Simulation summary

TiN(111) with NH adsorbed at 100% of the lattice positions that the next N atoms would occupy, surface N atom (bonded to 2 H and 3 Ti; donating an H bond to Br; 0.2 Å above the adsorbate-free surface's top heavy atom) beside reacted HBr (split into Br (with no bond to the surface) and H (on N)), coverage 1.08 per nm²; r2SCAN on r2SCAN+rVV10 geometries (remark: an idealized termination; other products may be lower); ground-state Bader charge of N -1.50 e; N Bader charge (core-hole state, incl. hole charge) -1.40 e
β-Si$_3$N$_4$, defect pair of Ti incorporated on the Si sublattice and Ge incorporated on the Si sublattice (TiSi–GeSi), charge 0; r2SCAN; N Bader charge (one atom, 3.0 Å from the defect center) -2.10 e; N Bader charge (one atom, 3.1 Å from the defect center) -2.08 e; Si Bader charge (one atom, 3.7 Å from the defect center) 3.12 e; N Bader charge (one atom, 3.9 Å from the defect center) -2.33 e; Si Bader charge averaged over 2 atoms located 3.9 Å from the center of the defect 3.12 e; Si Bader charge (one atom, 4.2 Å from the defect center) 3.11 e
AlN(10$\bar{1}$0) fully covered with Al-NH$_2$ and N-H groups (one NH$_2$ per top Al, one H per top N), surface N atom (bonded to 3 Al, and to Al of the adsorbate; 1.7 Å below the adsorbate-free surface's top heavy atom) beside the adsorbed product of the step N-AlMe2* + N2H4 → N-AlMe(NHNH2)* + CH4 (earlier: AlMe3 monomer binds at N-H and loses Me as CH4), coverage 1.08 per nm²; r2SCAN on r2SCAN+rVV10 geometries (remark: the product may have lower forms); ground-state Bader charge of N -2.41 e; N Bader charge (core-hole state, incl. hole charge) -1.77 e
dehydrated amorphous SiO$_2$ surface exposing strained silicon atoms and bearing 1.4 free OH groups per square nanometer, N atom (bonded to 2 C and Sn; one of 2 alike) of intact adsorbed Sn(NMe2)4, coverage 0.69 per nm²; r2SCAN on r2SCAN+rVV10 geometries (remark: one small patch, and a learned potential made the glass; the surface is metastable, as it has a lower form); ground-state Bader charge of N -1.31 e; N Bader charge (core-hole state, incl. hole charge) -1.20 e; core-hole-induced increase in the adsorbate's Bader electron count (overestimates CT) 0.13; CLS_max − CLS_min for N 1s over like atoms (initial state) 0.22 eV
hexagonal GaN, defect pair of a Be interstitial defect and Be incorporated on the Ga sublattice (Be$_\text{i}$–Be$_\text{Ga}$), charge +1, atom: N with 2 Be at 1.77 to 1.85 Å and 3 Ga at 2.01 to 2.05 Å, 1.8 Å from the defect; r2SCAN; ground-state Bader charge of N -1.92 e; shift in the QTAIM atomic charge of N from its value in the defect-free crystal -0.31 e